cesium tantalum oxide Cs8Ta6O19 (I4/m), temperature: 600 | r2SCAN | lattice thermal conductivity along c at 600 K by the Boltzmann equation in r2SCAN: 0.43 W/(m K)
rock-salt CaO (Fm-3m), temperature: 600 | r2SCAN | lattice thermal conductivity along c at 600 K by the Boltzmann equation in r2SCAN: 12.35 W/(m K)